Task: estimate the r2SCAN result for the (01-15) surface of Ac4N3 (space group R-3m).
Answer: surface energy σ 0.69 J m⁻²

Task: estimate the PBEsol result for the (100) surface of Mo3Ir (space group Pm-3n).
Answer: surface energy σ 3.17 J m⁻²

Q: What does r2SCAN give for NaSrLaF6(10-10) (space group P3)?
A: The surface energy σ is 0.63 J m⁻².

Task: estimate the r2SCAN result for the (121) surface of BaFeO4 (space group I41/a).
Answer: surface energy σ 0.84 J m⁻²

Task: estimate the r2SCAN+rVV10 result for the (001) surface of LiPN2 (space group I-42d) (remark: may be polar).
Answer: surface energy σ 2.83 J m⁻²

Task: estimate the r2SCAN result for cubic perovskite SrVO3(211).
Answer: surface energy σ 1.02 J m⁻²

Task: estimate the r2SCAN result for BaB6(110) (space group Pm-3m).
Answer: surface energy σ 2.27 J m⁻²

Q: What does r2SCAN+rVV10 give for the (101) surface of TmRhO3 (space group Pnma) (remark: may be polar)?
A: The surface energy σ is 2.39 J m⁻².